Computed values

formula, symmetry, system, theory, remark, result
Bi8K2Se13, C2/m, calculated at 300 K, r²SCAN+rVV10, -, median speed (heat carriers along the worst direction) 0.99 km/s; median lifetime (heat carriers along the worst direction) 31 ps
Al(OH)2Cl·2H2O, C2/c, -, HSE06, -, electronic permittivity 2.26; refractive index 1.50; birefringence 0.043; reflectance below the gap 0.041; electronic polarisability 8.58 Å³ per formula unit
LaSi3N5, P212121, holes, r²SCAN+SOC, -, Seebeck coefficient at 300 K (doping 1e+18 per cm³) 641 μV/K; Seebeck coefficient at 300 K (doping 1e+19 per cm³) 444 μV/K; Seebeck coefficient at 300 K (doping 1e+20 per cm³) 260 μV/K; Seebeck coefficient at 300 K (doping 1e+21 per cm³) 120 μV/K
ZnCaSrP2, Cmc2_1, calculated at 300 K, r2SCAN, -, lattice thermal conductivity 3.2 W/(m K); isotopically pure lattice thermal conductivity 3.2 W/(m K); lattice thermal conductivity in 100 nm grains 2.2 W/(m K); lattice thermal diffusivity 1.9 mm²/s; isochoric heat capacity 1.65 MJ/(m³ K); heat capacity weighted anharmonic linewidth percent of frequency 2.1
Cr2MnTeO8, Cmmm, -, r²SCAN+U and HSE06, -, electronic permittivity 5.61; ionic permittivity 7.22; refractive index 2.37; birefringence 0.297; reflectance below the gap 0.165; electronic polarisability 17.6 Å³ per formula unit
ordered Mg0.5Zn0.5Te, I-42d, -, r2SCAN, -, band edge's slope at 300 K (valence edge at a fixed lattice) 0.27 meV/K; band edge's zero point shift (valence edge at a fixed lattice) 37 meV; band edge's shift at 300 K (valence edge at a fixed lattice) 98 meV
SnNiTh, F-43m, -, r2SCAN, -, electron Frohlich coupling 0.103; electron polaron binding 2.0 meV; electron polaron mass 0.34 m_e; hole Frohlich coupling 0.126; hole polaron binding 2.5 meV; hole polaron mass 0.55 m_e
Sn2GeF8, C2/m, conduction electrons, r²SCAN+SOC, -, Seebeck coefficient at 900 K (doping 1e+18 per cm³) -761 μV/K; Seebeck coefficient at 900 K (doping 1e+19 per cm³) -563 μV/K; Seebeck coefficient at 900 K (doping 1e+20 per cm³) -365 μV/K; Seebeck coefficient at 900 K (doping 1e+21 per cm³) -170 μV/K
MgSc2O4, Fd-3m, holes, r²SCAN+SOC, -, highest power factor over relaxation time (300 K) 26 ×10¹⁰ W/(m K² s); highest power factor over relaxation time (600 K) 50 ×10¹⁰ W/(m K² s); highest power factor over relaxation time (900 K) 58 ×10¹⁰ W/(m K² s)
KNbSi2O7, P4bm, -, r2SCAN, -, static dielectric constant 9
InAsSe, Pnma, -, HSE06+SOC, -, undoped carriers of each sign (600 K) 3.5e+14 per cm³; undoped carriers of each sign (900 K) 3.7e+16 per cm³
CrTa2B2, P4/mbm, conduction electrons, r²SCAN+SOC, "The undoped crystal's own electrons and holes change the coefficient by 10 μV/K or more up to 10²¹ per cm³ at 300 K, up to 10²¹ at 600 K and up to 10²¹ at 900 K, and the second set's often at heavier doping and lower temperature too. Those values, of which some even have their sign reversed, hang on the overlap, and on giving electrons and holes the same relaxation time. r2SCAN can close a real gap", Seebeck coefficient at 900 K (doping 1e+18 per cm³) 2 μV/K; Seebeck coefficient at 900 K (doping 1e+19 per cm³) 2 μV/K; Seebeck coefficient at 900 K (doping 1e+20 per cm³) 0 μV/K; Seebeck coefficient at 900 K (doping 1e+21 per cm³) -15 μV/K